Simulation summary

SiMe3(NHSiMe3) adsorbed on bare monoclinic HfO2(001), coverage 0.95 per nm², reacted: split into SiC3H10N (on Hf) and SiC3H9 (on O), 1 Si-N bond opened by RPBE-D3//r2SCAN+rVV10 (remark: not checked against measurements; the surface is metastable, as it has a lower form; other products may be lower) -> E_ads for reactive adsorption from the gas phase (negative if exothermic) -2.39 eV